| formula | symmetry | functional | remark | result |
|---|---|---|---|---|
| C10H12O3 | P21 | r2SCAN+rVV10 shifted to the HSE06 gap | - | direct optical absorption onset E_onset at 1 μm⁻¹ 5.33 eV; calculated absorption edge offset above Eg 0.21 eV; direct optical absorption onset E_onset at 10 μm⁻¹ 5.43 eV; α_dir(589 nm) 0.00 per μm; ideal solar conversion efficiency of a 0.5 micron thick PV cell without phonon-assisted absorption 0.0 % |
| W2CoIr5 | Amm2 | r²SCAN | metallic, and in good metals electrons carry most of the heat | Pugh ratio (K/G) 1.88; longitudinal wave speed cL 5.39 km/s; shear sound velocity 3.00 km/s; mean acoustic wave velocity 3.34 km/s; Debye characteristic temperature 412 K; minimum lattice contribution to the thermal conductivity 1.1 W/(m·K) |
| FeMo2Te4 | P1 | r2SCAN+rVV10 | - | net spin moment 0.00 μB/atom |
| BaTi2F11 | Ima2 | r²SCAN | - | c-axis hole mass mh,c 4.2 m0; hole eff. mass (a direction) 21 m0 |
| LiSrTeI | R-3m | HSE | - | calculated minimum direct band gap 4.10 eV; calculated band gap including spin-orbit coupling 3.26 eV; calculated lowest direct bandgap including spin-orbit interaction 3.93 eV |
| YAg2O4 | C2/c | r²SCAN | - | elastic tensor component C44 43.9 GPa; elastic tensor component C55 61.3 GPa; elastic tensor component C66 54.5 GPa; elastic tensor component C15 -23.7 GPa; elastic tensor component C25 -0.1 GPa; elastic tensor component C35 9.7 GPa |
| SrCuZn2Al | Imm2 | r²SCAN | metallic, and in good metals electrons carry most of the heat | Pugh ratio (K/G) 2.15; longitudinal wave speed cL 4.37 km/s; shear sound velocity 2.34 km/s; mean acoustic wave velocity 2.62 km/s; Debye characteristic temperature 289 K; minimum lattice contribution to the thermal conductivity 0.69 W/(m·K) |
| HgHfCl6 | R-3 | r2SCAN+rVV10 | - | mean atomic volume 24.8 Å³/atom |